Computed values

1. InGaZnO4 with an amorphous structure, O atom (neighbours Ga at 2.05 Å (which has 6 O), Zn at 2.05 Å (5 O), Ga at 2.09 Å (4 O), In at 2.15 Å (5 O); 2.85 Å from the defect) at an O vacancy (charge 0; the missing O was bonded to 2 Ga and 1 Zn; nearest metals Ga at 1.6 Å, Zn at 1.6 Å, Ga at 1.7 Å, Zn at 3.1 Å and In at 3.3 Å): r2SCAN with a full core hole (remark: such values missed their lab check; a learned potential made the glass) O K-edge XANES onset shift (same atom, with defect minus without) -0.04 eV, O K-edge XANES centroid shift (same atom, with defect minus without) -0.12 eV
2. reaction Ir(Me-amd)* → Ir* + Me-amd* on Ir(111), Me-amd: N,N'-dimethylacetamidinate: RPBE//rev-vdW-DF2 (remark: this method puts whole depositions too far uphill) ΔE_rxn (species adsorbed separately) 0.82 eV
3. baddeleyite-type HfO2, Al-N pair (Al_{Hf}–N_{O}), charge +3, at a 3-fold site of O, C1 symmetry, atom: the defect's Al, with 4 O and 1 N as neighbours: r2SCAN meta-GGA Einstein frequency along the stiffest axis (all other atoms fixed) 543 cm⁻¹, single-atom vibrational frequency along the axis of intermediate stiffness with all other atoms frozen 465 cm⁻¹, Einstein wavenumber along the softest principal axis (all other atoms fixed) 398 cm⁻¹
4. formation of the loosely bound complex SnF3(OH2)⁻ and a free F atom by DEA to SnF4(OH2) in the gas phase: B2GP-PLYP-D3(BJ)//ωB97X-D3(BJ) (remark: not checked against measurements) thermochemical reaction threshold ΔE(0 K) 0.43 eV